{"compound": "PrPd₂O₄", "space_group": "I4₁/a, #88", "method": "PBEsol", "remark": "4f moments left out; the magnetic order is undecided", "magnetic moment [μB per atom]": 0.04}
{"compound": "ZrSn₂", "space_group": "Fddd, #70", "method": "r²SCAN", "formation energy [eV per atom]": -0.43}
{"compound": "HfTa₄Re₅ (110)", "space_group": "P4/mmm, #123", "method": "r²SCAN", "work function [eV]": 4.74}
{"compound": "NaMg₃(HAsO₄)₂(AsO₄)", "space_group": "C2/c, #15", "method": "r2SCANh", "remark": "without LO-TO splitting", "highest zone-center phonon [cm⁻¹]": 2157}